compound, space group, theory, result
Ni6Rh2Pt, C2/m, DFT-r2SCAN, Ni 3d projected DOS at the Fermi level (states/eV per Ni atom) 1.13; Rh 4d projected DOS at the Fermi level (states/eV per Rh atom) 0.86; Pt 5d projected DOS at the Fermi level (states/eV per Pt atom) 0.70
Ba5InSi2, I4/mcm, DFT-r2SCAN, Ba 5d projected DOS at the Fermi level (states/eV per Ba atom) 0.32; In 5s projected DOS at the Fermi level (states/eV per In atom) 0.009; In 5p projected DOS at the Fermi level (states/eV per In atom) 1.01; Si 3p projected DOS at the Fermi level (states/eV per Si atom) 0.41
ZrRuIr2, P4/mmm, DFT-r2SCAN, Zr 4d projected DOS at the Fermi level (states/eV per Zr atom) 0.61; Ru 4d projected DOS at the Fermi level (states/eV per Ru atom) 1.33; Ir 5d projected DOS at the Fermi level (states/eV per Ir atom) 0.76
Nb3FeRu2, Cmmm, DFT-r2SCAN, Nb 4d projected DOS at the Fermi level (states/eV per Nb atom) 0.60; Fe 3d projected DOS at the Fermi level (states/eV per Fe atom) 0.29; Ru 4d projected DOS at the Fermi level (states/eV per Ru atom) 0.42
Y8C3NSe4, R-3m, DFT-r2SCAN, Y 4d projected DOS at the Fermi level (states/eV per Y atom) 0.26; C 2p projected DOS at the Fermi level (states/eV per C atom) 0.046; N 2p projected DOS at the Fermi level (states/eV per N atom) 0.023; Se 4p projected DOS at the Fermi level (states/eV per Se atom) 0.034
LaTa4Ge2, Cmmm, DFT-r2SCAN, La 5d projected DOS at the Fermi level (states/eV per La atom) 0.37; La 4f projected DOS at the Fermi level (states/eV per La atom) 0.080; Ta 5d projected DOS at the Fermi level (states/eV per Ta atom) 0.76; Ge 4s projected DOS at the Fermi level (states/eV per Ge atom) 0.009; Ge 4p projected DOS at the Fermi level (states/eV per Ge atom) 0.13
HfTiN, Pmn2_1, DFT-r2SCAN, Hf 5d projected DOS at the Fermi level (states/eV per Hf atom) 0.43; Ti 3d projected DOS at the Fermi level (states/eV per Ti atom) 0.73; N 2p projected DOS at the Fermi level (states/eV per N atom) 0.071
Hf4AuGaC2, P-6m2, DFT-r2SCAN, Hf 5d projected DOS at the Fermi level (states/eV per Hf atom) 0.78; Au 5d projected DOS at the Fermi level (states/eV per Au atom) 0.13; Ga 4s projected DOS at the Fermi level (states/eV per Ga atom) 0.023; Ga 4p projected DOS at the Fermi level (states/eV per Ga atom) 0.26; C 2p projected DOS at the Fermi level (states/eV per C atom) 0.13
SrAg2Zn, Pnma, DFT-r2SCAN, Sr 4d projected DOS at the Fermi level (states/eV per Sr atom) 0.68; Ag 4d projected DOS at the Fermi level (states/eV per Ag atom) 0.033; Zn 3d projected DOS at the Fermi level (states/eV per Zn atom) 0.006
ruthenarsenite (RuAs), -, DFT-r2SCAN, Ru 4d projected DOS at the Fermi level (states/eV per Ru atom) 0.26; As 4s projected DOS at the Fermi level (states/eV per As atom) 0.019; As 4p projected DOS at the Fermi level (states/eV per As atom) 0.052
La2RhGe3, Pmm2, DFT-r2SCAN, La 5d projected DOS at the Fermi level (states/eV per La atom) 0.42; La 4f projected DOS at the Fermi level (states/eV per La atom) 0.071; Rh 4d projected DOS at the Fermi level (states/eV per Rh atom) 0.46; Ge 4s projected DOS at the Fermi level (states/eV per Ge atom) 0.022; Ge 4p projected DOS at the Fermi level (states/eV per Ge atom) 0.25
Hf3Ti7Ga3Sb3, P-62m, DFT-r2SCAN, Hf 5d projected DOS at the Fermi level (states/eV per Hf atom) 0.51; Ti 3d projected DOS at the Fermi level (states/eV per Ti atom) 0.85; Ga 4s projected DOS at the Fermi level (states/eV per Ga atom) 0.004; Ga 4p projected DOS at the Fermi level (states/eV per Ga atom) 0.070; Sb 5s projected DOS at the Fermi level (states/eV per Sb atom) 0.003; Sb 5p projected DOS at the Fermi level (states/eV per Sb atom) 0.049